compound & theory & interface dipole barrier [eV] \\
\hline
KMgF3(100) deposited on cubic C(100), lattice match 2 & r2SCAN+rVV10 & -0.827 \\